Simulation summary

At the evGW0@r²SCAN level, NaCuBi2O2S2 (space group P-4m2) shows an optical absorption threshold at 10 per micron of 2.779 eV, a reflectance R at λ = 589 nm of 26.90 %, a n(589 nm) of 3.142, a k (589 nm) of 0.198, a n(193 nm) of 2.232 and a k (193 nm) of 2.123.

According to TASK, akimotoite (MgSiO3) (space group R-3) (-3% biaxial strain in the (11-20) plane) has an optical absorption threshold at 10 per micron of 10.06 eV, a reflectance R at λ = 589 nm of 5.461 %, a n(589 nm) of 1.610, a k (589 nm) of 0.000, a n(193 nm) of 1.696 and a k (193 nm) of 0.000. In the lab, unstrained MgSiO3 (enstatite) shows a refractive index of 1.66 (at 589 nm, single listed value).

At the r²SCAN+D3(BJ) level, GaAlS3 (space group Cmc21) shows an optical absorption threshold at 10 per micron of 4.079 eV, a reflectance R at λ = 589 nm of 19.78 %, a n(589 nm) of 2.602, a k (589 nm) of 0.000, a n(193 nm) of 2.965 and a k (193 nm) of 1.771.

At the HSEsol level, ordered GaP0.6As0.4 (space group C2) shows an optical absorption threshold at 10 per micron of 2.972 eV, a reflectance R at λ = 589 nm of 31.51 %, a n(589 nm) of 3.559, a k (589 nm) of 0.028, a n(193 nm) of 2.006 and a k (193 nm) of 2.899.

At the PBE0 level, InAl5SbAs5 (space group P3m1) (at 1 GPa) shows an optical absorption threshold at 10 per micron of 3.678 eV, a reflectance R at λ = 589 nm of 25.33 %, a n(589 nm) of 3.026, a k (589 nm) of 0.003, a n(193 nm) of 2.137 and a k (193 nm) of 2.933.

According to MVS, 4H-Ge (space group P63/mmc) (+4.5% shear strain between [11-20] and [1-100]) has an optical absorption threshold at 10 per micron of 2.334 eV, a k (589 nm) of 0.206, a n(193 nm) of 1.286 and a k (193 nm) of 2.837. As measured, unstrained Ge (diamond, Fd-3m) has a refractive index of 4 (300 K).

According to HSE06+D3, CuCN (space group P6mm) has an optical absorption threshold at 10 per micron of 3.772 eV, a reflectance R at λ = 589 nm of 8.810 %, a n(589 nm) of 1.844, a k (589 nm) of 0.000, a n(193 nm) of 1.501 and a k (193 nm) of 0.583. Experiment gives CuCN (phase not stated) a refractive index of 1.8 (at 589 nm, middle principal value).

At the TASK level, Na2LiSbSe4 (space group I-4) (on the lattice of Na2LiPSe4) shows an optical absorption threshold at 10 per micron of 2.916 eV, a reflectance R at λ = 589 nm of 17.20 %, a n(589 nm) of 2.417, a k (589 nm) of 0.003, a n(193 nm) of 1.806 and a k (193 nm) of 1.732.

At the HSE06+D3 level, W3Se3S2Te (space group Cm) (+2.25% shear strain between [100] and [010]) shows an optical absorption threshold at 10 per micron of 2.402 eV, a reflectance R at λ = 589 nm of 35.06 %, a n(589 nm) of 3.903, a k (589 nm) of 0.040, a n(193 nm) of 2.538 and a k (193 nm) of 2.275.

At the HSE06 hybrid DFT level, Cs2AlH4F (space group P4/mmm) shows an optical absorption threshold at 10 per micron of 5.271 eV, a reflectance R at λ = 589 nm of 6.023 %, a n(589 nm) of 1.651, a k (589 nm) of 0.000, a n(193 nm) of 1.960 and a k (193 nm) of 0.453.

According to mBJ, PbCd3S4 (space group Pm) has an optical absorption threshold at 10 per micron of 3.216 eV, a reflectance R at λ = 589 nm of 16.25 %, a n(589 nm) of 2.351, a k (589 nm) of 0.000, a n(193 nm) of 1.844 and a k (193 nm) of 1.638.

At the rSCAN level, LiBSe2 (space group I-42d) (-1.5% uniaxial strain along [001]) shows an optical absorption threshold at 10 per micron of 4.161 eV, a reflectance R at λ = 589 nm of 20.06 %, a n(589 nm) of 2.623, a k (589 nm) of 0.000, a n(193 nm) of 2.579 and a k (193 nm) of 2.501.

At the DFT (PBEsol) level, PtTl2F6 (space group P-3m1) (+3% uniaxial strain along [1-100], other dimensions held) shows an optical absorption threshold at 10 per micron of 3.800 eV, a reflectance R at λ = 589 nm of 12.90 %, a n(589 nm) of 2.121, a k (589 nm) of 0.002, a n(193 nm) of 2.714 and a k (193 nm) of 1.150.

According to r²SCAN+rVV10, GeS (space group Amm2) (on the lattice of SnS) has an optical absorption threshold at 10 per micron of 1.631 eV, a reflectance R at λ = 589 nm of 34.81 %, a n(589 nm) of 3.669, a k (589 nm) of 0.845, a n(193 nm) of 1.335 and a k (193 nm) of 2.099. Experimentally, unstrained GeS (Pnma) has a refractive index of 3.48 (at 589 nm).

At the r²SCAN50 level, GaSeCl (space group Pmmn) shows an optical absorption threshold at 10 per micron of 5.395 eV, a reflectance R at λ = 589 nm of 15.03 %, a n(589 nm) of 2.266, a k (589 nm) of 0.000, a n(193 nm) of 3.319 and a k (193 nm) of 1.182.

At the r²SCANh level, La2PbSnO6 (space group R3) shows an optical absorption threshold at 10 per micron of 4.166 eV, a reflectance R at λ = 589 nm of 13.59 %, a n(589 nm) of 2.168, a k (589 nm) of 0.000, a n(193 nm) of 2.476 and a k (193 nm) of 0.884.